DFT results

At the SevenNet-l3i5 (machine-learned potential) level, AlGe2Sb [I-42d] shows a volume of 27.0 Å³/atom.

According to GGA-PBEsol, Fe2Al [I4/mcm] has an energy of formation of 0.10 eV/atom.

At the GGA-PBEsol level, In3As2N [Cmc21] shows a volume of 23.0 Å³/atom.

According to GGA-PBEsol, LaAuS2 [R-3m] has a hole mass (harmonic mean over directions) of 0.646 m_e, an elastic constant C11 of 63.94 GPa, an elastic constant C12 of 35.90 GPa, an elastic constant C13 of 49.74 GPa and an elastic constant C33 of 126.0 GPa.

According to GGA-PBEsol, AgLiZnTe2 [P3m1] (remark: doubtful) has a static permittivity of 20.2.

At the GGA-PBEsol level, ZrSi4C5 [P3m1] shows a volume of 11.4 Å³/atom.

At the Stillinger-Weber (force field) level, CdZn2HgSeTe3 [Cm] shows a shear modulus (Hill average) of 20.82 GPa, a Young's modulus (Hill average) of 55.18 GPa, a highest zone-centre vibration of the computed cell of 289.7 cm⁻¹, an energy of mixing from CdHg3SeTe3 and CdZn3SeTe3 in the R3m structure of 4.395 meV/atom, a Poisson's ratio (Hill average) of 0.325 and a longitudinal speed of sound in a polycrystal of 3.547 km/s.

According to DFT-LDA, GeSi11 [P3m1] (remark: doubtful: it includes the strain energy of another functional's geometry) has an energy of formation of 0.02 eV/atom.

At the HISS level, CaIn2SnO6 [R3] (-0.75% biaxial strain parallel to (10-10)) shows a calculated smallest direct gap of 4.397 eV.

At the r2SCAN+D3(BJ)-ATM level, MgCdSi2S6 [R3] (remark: doubtful: it includes the strain energy of another functional's geometry) shows an energy of formation of -0.87 eV/atom.

According to PBEsol+D3, Ca2ZnGa [Fm-3m] (remark: without LO-TO splitting) has a top optical phonon of 200 cm-1.

According to GGA-PBEsol, RbNaMg2Bi2 [P4mm] has a calculated band gap of 0.17 eV.

At the r2SCAN meta-GGA level, Sn3Si7 [I-4m2] (at 1 GPa) shows a density of states within about 0.2 eV of the Fermi level of 0.117 states/eV per atom.

According to GGA-PBEsol, MgMoCu2 [P4/mmm] has an energy of formation of 0.14 eV/atom.

According to GGA-PBEsol, Y3Ga [Pm-3m] has a density of 5.514 g/cm³, a mean distance to the nearest neighbour of 3.296 Å, a lattice constant a of 4.662 Å and a mean distance from the Ga site to its 12 nearest neighbours of 3.296 Å.

At the GGA-PBEsol level, Au2CaGeSe2Te2 [C2] (remark: without LO-TO splitting) shows a top optical phonon of 255 cm-1.

According to DFT-LDA, In4P3Sb [Amm2] has an energy of formation of -0.15 eV/atom.

According to r2SCAN meta-GGA, 2H-silicon carbide has a lowest optical phonon at the zone centre (negative if imaginary) of 271.4 cm⁻¹, a mean lattice thermal conductivity at 300 K of 466.4 W/(m K), a lattice thermal conductivity across the c axis at 300 K of 487.9 W/(m K), a lattice thermal conductivity along the c axis at 300 K of 423.5 W/(m K) and a mean lattice thermal conductivity at 300 K with a single isotope of each element of 526.1 W/(m K). Experiment gives SiC (4H, P63mc) a thermal conductivity of 345 W/(m K) (single crystal, along c, 300 K, semi-insulating). Experiment gives SiC (6H, P63mc) a thermal conductivity of 490 W/(m K) (single crystal, in the basal plane, 300 K, high purity). Experiment gives SiC (phase not stated) a thermal conductivity of 4.9 W/(cm K) (300 K).

According to DFT-LDA, NaGaVO4 [I-4] has a density of states within about 0.2 eV of the Fermi level of 0.617 states/eV per atom, a spin polarisation near the Fermi level of 99.91 % and a largest spin moment on one atom of 0.877 μB.

According to PET-OMAD-S (machine-learned potential), BaAl2SiSn [P3m1] has a volume of 26.4 Å³/atom.

According to optB88-vdW, MgSc4Zr [P4/mmm] has a density of states within about 0.2 eV of the Fermi level of 1.512 states/eV per atom.

According to r2SCAN meta-GGA, Rb2Li2PbO4 [C2/m] (remark: without LO-TO splitting) has a top optical phonon of 583 cm-1.

At the BEEF-vdW level, Ga3BN2P2 [P-4m2] shows an energy of formation of -0.25 eV/atom.

According to HSE06 hybrid DFT, L12 NiPt3 [Pm-3m] has a density of states within about 0.2 eV of the Fermi level of 0.672 states/eV per atom, a spin polarisation near the Fermi level of -32.94 % and a largest spin moment on one atom of 1.310 μB.

At the GGA-PBEsol level, Rh3CuAl2 [P4/mmm] shows a volume of 12.9 Å³/atom.

At the GGA-PBEsol level, In5P2As2Sb [I-4m2] shows an elastic constant C44 of 34.22 GPa, a Poisson's ratio (Hill average) of 0.297, a Vickers hardness (empirical estimate) of 3.975 GPa, a longitudinal speed of sound in a polycrystal of 4.135 km/s, a transverse speed of sound in a polycrystal of 2.220 km/s and an elastic Debye temperature of 242.4 K.

According to PET-OMat-S (machine-learned potential), half-Heusler ScPdBi [F-43m] has a volume of 23.1 Å³/atom.

According to SCAN, Ca2Pd3Ge [R-3m] has a volume of 18.4 Å³/atom.

At the GGA-PBEsol level, LaCoC2 [Amm2] shows a lattice constant a of 3.901 Å, a lattice constant b of 4.518 Å, a lattice constant c of 6.010 Å, a density of 6.956 g/cm³ and a mean distance to the nearest neighbour of 1.866 Å.

At the GGA-PBEsol level, BeS2 [Pa-3] shows a volume of 13.7 Å³/atom.

According to PET-OMat-S (machine-learned potential), TaRh2Cu [P4/mmm] has a shear modulus (Hill average) of 108.7 GPa, a Young's modulus (Hill average) of 281.1 GPa, an elastic constant C11 of 330.6 GPa, an elastic constant C12 of 146.5 GPa, an elastic constant C13 of 183.3 GPa and an elastic constant C33 of 350.0 GPa.

According to HSE06 hybrid DFT, SrAuCuGe2 [I-4m2] has a calculated band gap of 0.00 eV.